Formula & Space group & System & Functional & Result \\
\hline
Cd2HgZnS4 & Cm & - & WC & theoretical bandgap 0.8 eV \\
PbSiGe$_{2}$ & C2/m & uniaxially strained by +3% along [010] & HSE06 & atomic volume 26 Å³/atom \\